Computed values

SrAu4Sb (F-43m) / DFT (r2SCAN) / interband ε2 (3 eV): 15 / interband ε2 (5 eV): 6.8
Rb4OsO4 (I4/m) / r2SCAN shifted to the HSE06 gap / calculated onset above band gap: 0.62 eV / onset of direct absorption at 10 per μm: 2.97 eV / direct absorption at 589 nm: 0.00 per μm / efficiency of an ideal solar cell 0.5 μm thick by direct absorption: 2.8 %